Simulation summary

Compound  Space group  Functional  Formation energy [eV per atom]
SrRh₂P₄  I4/mmm  r2SCAN  -0.8
TaVN2  P-6  PBEsol  -1.3
Cs₂SiSb₂  Ibam  r²SCAN+rVV10  -0.5
Sr₂CaP₂  Cmc2₁  r2SCAN  -1.3
K₃TmU₃O₁₂  R-3m  r2SCAN  -3.2
IrAl₂Si  P6₃/mmc  r2SCAN  -0.5
YMgAu₂  Fm-3m  PBE  -0.8
TiGeTe₆  C2/m  r²SCAN+rVV10  -0.3
LiNbTeS  R3m  r2SCAN  -1.1
YbZn₅  P6/mmm  PBEsol  -0.3
Ti₄O₅  I4/m  r²SCAN+rVV10  -3.0
Sr₃BiBr₃  Pm-3m  r²SCAN+rVV10  -1.9